compound  space group  system  functional  remark  overall reaction energy per removed atom [eV]
amorphous-phase HfF₄  -  reaction Hf* + 4 F* + 2 HNMe2(g) → Hf vacancy + HfF2(NMe2)2(g) + 2 HF(g) at a top Hf atom (originally bonded to 6 F), 1.39 nm² surface cell  ωB97M-V//r²SCAN+rVV10  r2SCAN+rVV10 missed its lab check on which materials etch; one site of one small amorphous model  5.30
5-coordinated surface site of ScF₃ (100)  -  reaction Sc* + 3 F* + 2 SiCl4(g) → Sc vacancy + ScFCl2(g) + 2 SiFCl3(g) at a top Sc atom (originally bonded to 5 F), 1.62 nm² surface cell  rev-vdW-DF2//r²SCAN+rVV10  r2SCAN+rVV10 missed its lab check on which materials etch; the vacancy's form may be peculiar to r2SCAN+rVV10  4.42
CuO (bulk)  P21/c  etch reaction CuO(s) + 2 Hhfac(g) → Cu(hfac)2(g) + H2O(g)  r²SCAN+rVV10  r2SCAN+rVV10 distorts this crystal's cell  -0.05
NiCl₂ (bulk)  R-3m  etch reaction NiCl2(s) + CH3CN(g) → NiCl2(CH3CN)(g)  r²SCAN+rVV10  -  1.59